{"compound": "magnesium cadmium zinc selenide (MgCdZnSe3)", "space_group": "Imm2", "system": "(010) slab, 4.2 Å film", "method": "r²SCAN+D3(BJ)", "surface energy [J m-2]": 0.48}
{"compound": "Pb3S2Se", "space_group": "C2/c", "system": "(010) slab, 6.3 Å film", "method": "r²SCAN", "surface energy [J m-2]": 0.61}
{"compound": "Ta-Au-Al compound Ta2AuAl", "space_group": "I4/mmm", "system": "(100) slab, 5.8 Å film", "method": "vdW-DF3-opt1", "remark": "doubtful: it includes the strain energy of another functional's geometry", "surface energy [J m-2]": 2.47}
{"compound": "Mg2Cd3S3Te2", "space_group": "R3m", "system": "(11-20) slab, 6.4 Å film", "method": "SevenNet-l3i5 (machine-learned potential)", "surface energy [J m-2]": 0.30}